m-HfO2, N at an interstitial site (N_i), total magnetic moment 0 μB for q = +1 and 1 μB for q = 0, metastable configuration at q = +1 by r²SCAN (remark: a lower electronic state was found; one vibration describes it poorly; from an extrapolated curve; such values missed their lab check) → electron–phonon coupling strength (Huang–Rhys factor) in charge state 0, from the geometry of charge state +1 140
α-quartz SiO2, defect pair of H at an interstitial site and H at an interstitial site (H_i–H_i), M_tot = 1 μ_B at q = -1, M_tot = 0 μ_B at q = -2 by HSE (remark: one charge is never the lowest (negative U); the pair isn't bound at some charges; one vibration describes it poorly; such values missed their lab check) → electron–phonon coupling strength (Huang–Rhys factor) in charge state -1, from the geometry of charge state -2 67, effective vibrational quantum ħΩ at charge -1 along the generalized coordinate Q between charge states -1 and -2 32 meV, electron–phonon coupling strength (Huang–Rhys factor) in charge state -2, from the geometry of charge state -1 50, effective vibrational quantum ħΩ at charge -2 along the generalized coordinate Q between charge states -1 and -2 49 meV, emission FWHM at 0 K for hole capture in charge state -2 0.61 eV